DFT results

Compound; Case; Theory; Remark; per-atom dissociation energy of the supported cluster into isolated adatoms [eV]
a 6-atom Mn cluster on α-cristobalite SiO2(101) with 2.4 OSiMe3 and 2.4 OH per nm²; lowest form found, unreacted with the surface; HSE06+D3(BJ)//r²SCAN+rVV10; "the same calculation in r2SCAN+rVV10 missed its lab check; an atom lies within the surface; may include a change of the surface itself; includes the cost of raising sunken adatoms to the surface; rests on an intact structure that is metastable against reacting with the surface; its magnetic state differs between methods"; 0.50